According to DFT-r2SCAN, an O atom (neighbours Zn at 1.97 Å (which has 4 O), In at 2.13 Å (5 O), In at 2.19 Å (5 O), In at 2.22 Å (5 O)) in amorphous oxide with a metal composition of In:Ga:Zn = 2:1:1 (sample 1, generated by quenching, no defect introduced) (remark: not checked against measurements; a learned potential made the glass) has an O 1s BE shift (initial state only) vs. mean O BE of the defect-free film of 0.51 eV.
According to LAK on r2SCAN geometries, an In atom (neighbours O at 2.07, 2.07, 2.16, 2.19 and 2.26 Å; nearest metal Ga at 3.02 Å; 2.3 Å from the defect) at an O vacancy (charge +1; the missing O was bonded to 1 In and 2 Ga; nearest metals Ga at 1.8 Å, In at 2.3 Å, Ga at 2.6 Å, Ga at 3.4 Å and Ga at 3.8 Å) in amorphous oxide with a metal composition of In:Ga:Zn = 2:3:1 (remark: a learned potential made the glass; this form is never the stable one in HSE06) has a s-projected atomic spin population (PAW sphere) of 0.011 electrons, a p component of the local spin magnetization in the PAW sphere of 0.006 electrons and a d spin density integrated over the atom's PAW sphere of 0.003 electrons.
According to PBEsol ΔSCF on r2SCAN geometries, a substitutional Al impurity at the Zn site in IGZO (space group P2/m) (Ga and Zn ordered in rows, charge +1, atom: Al with 5 O at 1.79 to 2.24 Å, part of the defect) (remark: such values missed their lab check, which had only other elements) has an Al 2p core-level shift with respect to Al_Ga in the 0 charge state of 0.56 eV.
At the HSE06//r2SCAN+rVV10 level, the reaction HBr(g) → HBr(surface, split or whole) on α-SiO2(0001) (quartz, bare siloxane termination + 2.8 adsorbed HBr per nm²) (1.44 nm² slab cell) (remark: not checked against measurements; a rebuilt layer, which a real surface needn't reach) shows an average reaction energy from zero to this coverage of -0.46 eV and a mean differential reaction energy over the coverage step from 1.4 per nm² to this coverage of -0.29 eV.
According to rev-vdW-DF2, Ni in place of one Si atom 0.3 Å below the Ni/Si-terminated NiSi(111) surface (indexed with b < a < c, Ni off-site after relaxation) (remark: this method missed its lab check on pure metals) has a Ni-for-Si replacement energy (reference states: ferromagnetic solid for Ni, elemental solid for Si) of 1.02 eV and an energy of segregation from the corresponding site 4.9 Å deep to this site (negative if favorable) of -0.43 eV.
According to harmonic transition-state theory on r2SCAN+rVV10//rev-vdW-DF2, bond cleavage in CH3NH* yielding CH2NH* + H* on ε-TaN(10-11) terminated by N atoms (remark: the same calculation in rev-vdW-DF2 missed its lab check on barriers) has a log₁₀ of the forward rate constant k_f (s⁻¹) at 200 °C of 3.2, a log₁₀ of the forward rate constant k_f (s⁻¹) at 300 °C of 4.8, a log₁₀ of the forward rate constant k_f (s⁻¹) at 400 °C of 5.9 and a log10(k_rev/s⁻¹) at 300 °C, per site at unit coverages of -4.0.
According to transition-state theory on r2SCAN+rVV10, the reaction [C2H5S]* + Mo(CO)6 → [C2H5S]Mo(CO)5* + CO at a full inhibitor layer of ethanethiol (bound by EtSH + OH* → C2H5S* + H2O; 4.5 per nm²) on amorphous Al2O3 surface bearing 7.2 OH groups per nm² (A = 1.11 nm², P = 10 Pa) (remark: not checked against measurements; one patch of a glass that a learned potential made; the slab has a lower form; with estimated vibrations) has a base-10 logarithm of the per-site net rate in s⁻¹ at 150 °C, assuming no competing reactions of -9.3, a base-10 logarithm of the per-site net rate in s⁻¹ at 250 °C, assuming no competing reactions of -7.4 and a base-10 logarithm of the per-site net rate in s⁻¹ at 350 °C, assuming no competing reactions of -6.2.
At the binary-encounter-Bethe (BEB) theory on Hartree-Fock orbitals with an ωB97M-V threshold level, gaseous WO2(OH)(OtBu) (name: (tert-butoxo)(hydroxo)dioxotungsten) (remark: not checked against measurements; Hartree-Fock's electronic state may differ from DFT's) shows a total cross section for ionization by electron impact at 12 eV of 0.197 Å², a total cross section for ionization by electron impact at 15 eV of 1.04 Å², a total cross section for ionization by electron impact at 20 eV of 4.61 Å², a total cross section for ionization by electron impact at 30 eV of 10.8 Å², a total cross section for ionization by electron impact at 50 eV of 16.8 Å² and a total cross section for ionization by electron impact at 70 eV of 18.7 Å².
According to transition-state theory on RPBE with PBEsol's prefactor, one Ir adatom at the A step of Ru(0001), the step with a square microfacet (remark: the same calculation in r2SCAN+rVV10 missed its lab check on barriers) has a jump rate per path over the step edge to the lower terrace at 25 °C of 0.048 s⁻¹, a jump rate per path over the step edge to the lower terrace at 100 °C of 27 s⁻¹, a jump rate per path over the step edge to the lower terrace at 250 °C of 38000 s⁻¹ and a jump rate per path over the step edge to the lower terrace at 400 °C of 2.1e+06 s⁻¹.
According to optB88-vdW//rev-vdW-DF2, the reaction CNH2* → CNH* + H* on Al-terminated θ-CuAl2(001) (remark: not checked against measurements) has a reaction energy at infinite separation of the adsorbed species of 0.00 eV.
At the rev-vdW-DF2 level, the cyclo-CH(SiH3)CHCHCHCH adsorption structure on CoSi(100) with Co/Si surface termination (remark: this method missed its lab check; some starts fell apart, so it may be short-lived) shows a ΔE_ads (negative for stable adsorption) of -2.11 eV and an E_f [SiH4(g)/CH4(g)/H2(g) reference] of 3.88 eV.
At the DFT-r2SCAN level, Zn on Ga's site in wurtzite GaN (space group P63mc) (net spin 1 μB at charge 0 and 0 μB at charge -1) (remark: depends on the cell's size; such energies were too low in their lab check) shows a vertical emission energy for radiative electron capture at charge state 0 of 1.98 eV, a vertical defect-to-conduction-band transition energy, initial charge -1 of 2.34 eV and a vertical absorption energy for exciting a valence band electron to the defect at charge 0 of 0.38 eV.